Computed values

1. Ag1 Te2 Y1 in P$\bar{4}$2$_1$m: r2SCAN+rVV10 density 6.39 g/cc, signed distance to the hull of all other phases (positive above) 2 meV per atom, E$_{coh}$ 4.20 eV atom⁻¹ [experiment: density 6.45 g/cm³ (tetragonal, AgGdTe2 type, X-ray)]
2. Ba1 N2 Ti1 in P4/nmm: r2SCAN+rVV10 density 5.60 g/cc, signed distance to the hull of all other phases (positive above) -117 meV per atom, E$_{coh}$ 5.77 eV atom⁻¹
3. BaYZn3GaO7 in P63mc: r²SCAN density 5.60 g/cc, signed distance to the hull of all other phases (positive above) -15 meV per atom, E$_{coh}$ 4.97 eV atom⁻¹
4. As1 Sn1 Te3 in R3m: optB88-vdW density 6.27 g/cc, signed distance to the hull of all other phases (positive above) 34 meV per atom, DOS at E$_F$ 0.57 per eV per atom
5. Mo1 Nb1 Te4 in P$\bar{6}$m2: optB86b-vdW density 7.51 g/cc, signed distance to the hull of all other phases (positive above) 27 meV per atom, DOS at E$_F$ 0.56 per eV per atom
6. Bi1 Ir1 O4 in P2$_1$/c: r²SCAN density 10.20 g/cc, signed distance to the hull of all other phases (positive above) 28 meV per atom, E$_{coh}$ 4.48 eV atom⁻¹, DOS at E$_F$ 0.44 per eV per atom
7. Ba2 Ca1 Ge2 N2 in P2$_1$/m: r²SCAN density 4.82 g/cc, signed distance to the hull of all other phases (positive above) 38 meV per atom, E$_{coh}$ 4.14 eV atom⁻¹, DOS at E$_F$ 0.17 per eV per atom
8. La3Ir2O in C2/c: r²SCAN density 9.51 g/cc, signed distance to the hull of all other phases (positive above) 104 meV per atom, E$_{coh}$ 6.29 eV atom⁻¹, DOS at E$_F$ 0.42 per eV per atom
9. O2 Pb1 Zr2 in I4/mmm: HSE density 8.68 g/cc, signed distance to the hull of all other phases (positive above) 140 meV per atom
10. Se4 Sn1 Zr1 in P2/m: r²SCAN density 5.27 g/cc, signed distance to the hull of all other phases (positive above) 61 meV per atom, E$_{coh}$ 4.12 eV atom⁻¹
11. Lu1 N3 Zn3 in P6$_3$/mmc: r²SCAN density 8.15 g/cc, signed distance to the hull of all other phases (positive above) -33 meV per atom, E$_{coh}$ 3.92 eV atom⁻¹
12. In3 Sb1 Se2 in I4/mmm: r2SCAN+rVV10 density 6.73 g/cc, signed distance to the hull of all other phases (positive above) 64 meV per atom, E$_{coh}$ 3.13 eV atom⁻¹, DOS at E$_F$ 0.30 per eV per atom